Compound	Symmetry	System	Method	Remark	Tensile surface stress averaged over directions [N/m]
BaZn2P2 (barium zinc phosphide)	I4/mmm	(101) face, top layer P, then Zn	r2SCAN meta-GGA	-	0.2
NdCuW2O8 (neodymium copper tungsten oxide)	P-1	(001) face, top layer a half-occupied layer of Cu, then O	r2SCAN meta-GGA	4f levels left out	-0.4
Hf2Nb2C3 (hafnium niobium carbide)	C2/m	(20-1) face, top layer Hf, then C	r2SCAN meta-GGA	-	-1.2
Heusler Pd2TiSn	Fm-3m	(110) surface, ending in Pd2TiSn over Pd2TiSn	r2SCAN meta-GGA	-	2.7